Simulation summary

compound & system & theory & remark & result \\
\hline
low-cristobalite SiO2(101) with 4.9 single silanol groups per square nanometre & reaction O-GaEt2* + O3 → O-GaEt(CH2CH2-OOOH)* (oxidant's insertion; following O-H* + GaEt3 → O-GaEt2* + C2H6; the grafted Ga is bonded to one O and one OH of the surface), periodic surface cell, 1.63 nm² & HSE06-D3(BJ)//r²SCAN+rVV10 & not checked against measurements; a higher saddle may lie on the way; a lower path may exist; an electron probably moves on adsorption; one determinant describes ozone poorly; the surface has already gained unpaired spins & E_a (relative to the adsorbed state) 0.96 eV \\
H-Si(110) surface with each top Si atom singly terminated & etch step (*Si)Si(OH)3 + HF(g) → *SiH + SiF(OH)3(g) (HF breaking the last Si-Si back bond; once the site has reacted with 2 H2O), supercell cross-section 1.25 nm² & r²SCAN+rVV10 & this method missed its lab check on barriers & forward barrier from the adsorbed state 1.57 eV; saddle-point energy relative to the separated-reactant asymptote 1.06 eV \\
otherwise clean Ge(001)-2×1 & reaction GeH2* → GeH* + H* (decomposition of an adsorbed fragment; the group's H moves to a surface Ge atom that is bonded to its site) bridging neighbouring atoms of two dimers in one row (Ge and Ge), 2.56 nm² cell & rev-vdW-DF2//r²SCAN+rVV10 & r2SCAN+rVV10 missed its lab check on barriers; other bonds change too; the surface rearranged as it relaxed & barrier height 0.39 eV; energy barrier of the reverse step 0.83 eV \\
β-Si3N4(0001) surface without terminating groups & etch step CHF3(g) → CHF (on 1 N) + 2 F (each on 1 Si), with the surface's Si-N parted, and Si-N and Si-N formed (CHF3 breaking its C-F bond), supercell cross-section 1.50 nm² & RPBE//r²SCAN+rVV10 & not checked against measurements; the surface is metastable, as it has a lower form & activation energy relative to the start of the reaction path 0.20 eV; saddle-point energy relative to the separated-reactant asymptote 0.14 eV; E_a (reverse) 4.75 eV \\